{"formula": "H2Se adsorbed on bare Ge(100), with buckled dimers (p(2×2))", "case": "coverage 0.78 per nm², intact", "xc": "r²SCAN+rVV10", "remark": "this method missed its lab check; at best metastable, as a reacted form is lower in r2SCAN+rVV10", "adsorption energy (negative if bound) [eV]": -0.87}
{"formula": "gas-phase dissociative electron attachment e⁻ + Ru(Me-amd) → Ru + Me-amd⁻", "case": "Me-amd: N,N'-dimethylacetamidinato", "xc": "PBE0-D3(BJ)//ωB97X-D3(BJ)", "remark": "not checked against measurements; a ground state's spin is unsure; an atom's spin-orbit lowering may be too small", "thermochemical threshold energy at 0 K [eV]": 1.10}
{"formula": "the gas-phase dissociation HfH4 → HfH3 + H", "xc": "ωB97M-V//ωB97X-D3(BJ)", "remark": "not checked against measurements", "bond dissociation energy at 0 K [eV]": 3.39}
{"formula": "the reaction CH2CC* → CHCC* + H* on Cu(111)", "xc": "rev-vdW-DF2", "remark": "this method missed its lab check", "activation barrier from the adsorbed reactant [eV]": 1.43}